Simulation summary

DFT-r2SCAN run on Nb substituting for Ta in amorphous Ni50Ta50, unweighted average over sites (remark: this method missed its lab check; a learned potential made the glass; only 1 site gave a value; sites were chosen for an easy hop of the host's atom) finished: activation energy of the vacancy hop relative to Ta's own (barrier difference less binding) = -0.11 eV
DFT-r2SCAN run on V at an Ta site in a-Ir45Ta55, unweighted average over sites (remark: this method missed its lab check; a learned potential made the glass; only 2 sites gave a value; sites were chosen for an easy hop of the host's atom) finished: activation energy of the vacancy hop relative to Ta's own (barrier difference less binding) = 0.68 eV